Calculated properties

- AuSn in No. 187, on the lattice of AuAl: HSE12s (remark: doubtful) mean Fermi velocity 11.08 10⁵ m/s
- Tl2HgSiSe4 in No. 121: PET-OMat-S (machine-learned potential) (remark: without LO-TO splitting) top optical phonon 381 cm-1
- Ti2RhCuAl2 in No. 187: DFT-HSE06 calculated band gap 0.00 eV
- Ga2Y3N5 in No. 160: DFT-HSE06 calculated smallest direct gap 2.140 eV
- In2AlSb3 in No. 44: DFT-HSE06 calculated smallest direct gap 0.908 eV
- Na2H6GeO6 in No. 148: SevenNet-l3i5 (machine-learned potential) (remark: doubtful: it relaxed to a cell whose proportions differ from the given one's by over 8%) energy of formation -1.31 eV/atom
- CaHfGa in No. 129: DFT-PBEsol energy of formation -0.26 eV/atom
- GaAl6BN8 in F-43m, at 6 GPa: DFT-HSE06 calculated band gap 4.51 eV